Computed values

Task: estimate the r2SCAN ΔSCF on r2SCAN+rVV10 geometries result for a surface Ta atom (bonded to 10 Ta, and to F of the adsorbate; 0.1 Å above the adsorbate-free surface's top heavy atom; one of 6 alike) beside reacted WF6 (split into F4W (on Ta) and 2 × F (on Ta)) on adsorbate-free Ta (110) facet (coverage 0.81 per nm²) (remark: its lab check passed, but had no case like this; other products may be lower).
Answer: core-level Ta 4f7/2 binding energy (from the Fermi level, calibrated to one measured line) 22.20 eV, core-level Ta 4f7/2 binding-energy shift (relative to the substrate's own line) 0.63 eV, initial-state part of the Ta 4f7/2 shift (relative to the substrate's own line) 0.76 eV and final-state (screening) part of the Ta 4f7/2 shift (relative to the substrate's own line) -0.13 eV